Computed values

At the optB86b-vdW level, Cs2SeCl2Br4 in I4/mmm shows a computed lowest direct band-gap energy E_dir of 2.334 eV. According to DFT-HSE06, Sn4Ge10SiC in P1 (-1.5% biaxial strain parallel to (001)) has a computed lowest direct band-gap energy E_dir of 0.196 eV. According to DSH, SrPtF6 in Fm-3m has a computed lowest direct band-gap energy E_dir of 9.271 eV. At the M06-HF level, YBi2S4Cl in C2/m (under an applied pressure of 1.5 GPa) shows a computed lowest direct band-gap energy E_dir of 7.272 eV.